First-principles data

CaBPO5 (space group P3121)
functional: LAK
hole effective mass m_h* harmonically averaged over directions: 1.371 m₀

LaAsSb (space group P4/nmm, tetragonal)
functional: PBEsol
D(E) averaged from about 0.4 eV below to about 0.4 eV above E_F: 0.681 states/eV per atom

HfZrSeS5 (space group Pm)
functional: HSE06+D3(BJ)
calculated lowest direct bandgap: 1.909 eV

Zn2V4O9 (space group P1, triclinic)
functional: PBE+U
magnetic moment: 0.40 μB per atom

Zr3Pt4Ge4 (space group Immm)
functional: PET-OMat-S (machine-learned potential)
remark: without LO-TO splitting
highest optical phonon frequency at Γ: 279 cm⁻¹

Ni (space group Fm-3m)
functional: AM05
magnetic moment: 0.66 μB per atom
experiment: saturation moment per atom 0.61 μB (fcc)

HoLiO2 (space group R-3m, rhombohedral)
functional: PBEsol+SOC
maximum site-projected spin moment: 3.719 μB
maximum on-site orbital magnetic moment (absolute value): 3.119 μB

Cd2BaCs2Se4 (space group C2/m, monoclinic)
functional: SevenNet-0 (machine-learned potential)
heat of formation: -1.19 eV per atom

Ga2TeSe (space group Ima2, orthorhombic), under biaxial strain of +1.5% in the (001) plane
functional: HSE06
maximum distance from Se to its first-shell neighbors: 2.441 Å
out-of-plane strain normal to (001): -1.405 %

MgPb3Se4 (space group P-43m)
functional: LDA
hole effective mass m_h* harmonically averaged over directions: 0.492 m₀

Ti5Sc3N8 (space group R-3m, rhombohedral)
functional: r2SCAN
heat of formation: -2.06 eV per atom

Ta3Al (space group P4/mmm), on the lattice of V3Al
functional: PBEsol
D(E) averaged from about 0.2 eV below to about 0.2 eV above E_F: 0.465 states/eV per atom
mean magnitude of the group velocity on the Fermi surface: 5.509 10⁵ m/s
polycrystalline shear modulus in the Voigt-Reuss-Hill approximation: 136.7 GPa
E_Hill: 370.0 GPa
C11: 574.4 GPa
C12: 373.3 GPa

IrLa6O12 (space group R-3, rhombohedral), under biaxial strain of +2% in the (0001) plane
functional: PBEsol
strong-absorption onset (α = 10 μm⁻¹): 1.440 eV
R(589 nm): 19.38 %
index of refraction n for 589 nm light: 1.966
optical constant k at λ = 589 nm: 0.979
index of refraction n for 193 nm light: 2.492
optical constant k at λ = 193 nm: 0.997

orthorhombic CuSrO2, ε = -3.6% along [001], all other strain components zero
functional: HSE06
D(E) averaged from about 0.2 eV below to about 0.2 eV above E_F: 0.105 states/eV per atom

Nb2V6SiGe3 (space group C2)
functional: MACE-MPA-0 (machine-learned potential)
remark: without LO-TO splitting
highest optical phonon frequency at Γ: 338 cm⁻¹

CoSrF6 (space group R-3m, rhombohedral)
functional: PBEsol
remark: doubtful; without LO-TO splitting
highest optical phonon frequency at Γ: 614 cm⁻¹

Ni2Ag3Ti3 (space group R-3m, rhombohedral)
functional: PBEsol
atomic volume: 14.8 Å³/atom

InPd2Zn (space group Fm-3m, cubic)
functional: HSE06
heat of formation: -0.71 eV per atom

Sn2AgNi3Sb (space group Cm, monoclinic), under biaxial strain of -1.5% in the (100) plane
functional: PBEsol
D(E) averaged from about 0.2 eV below to about 0.2 eV above E_F: 0.468 states/eV per atom
strain energy: 3.974 meV atom⁻¹
average in-plane stress (tensile positive): -2.426 GPa

Ga2InBAs4 (space group P-4m2, tetragonal)
functional: HSE06
calculated lowest direct bandgap: 0.951 eV

In2Sr6O (space group Fm-3m, cubic), +1% [111] uniaxial strain
functional: LDA
D(E) averaged from about 0.2 eV below to about 0.2 eV above E_F: 1.236 states/eV per atom

SiGeO4 (space group I-4, tetragonal)
functional: r2SCAN
C33: 73.07 GPa
C44: 24.88 GPa
aggregate compressional wave velocity V_P: 4.580 km/s
polycrystalline transverse sound velocity: 2.945 km/s
Debye temperature (elastic): 387.6 K

Pd3Au (space group Cmmm, orthorhombic), at 6 gigapascals
functional: MS2
D(E) averaged from about 0.2 eV below to about 0.2 eV above E_F: 1.402 states/eV per atom
mean magnitude of the group velocity on the Fermi surface: 2.875 10⁵ m/s

Ba2PdO2F2 (space group I4/mmm)
functional: RPA@r²SCAN
heat of formation: -2.73 eV per atom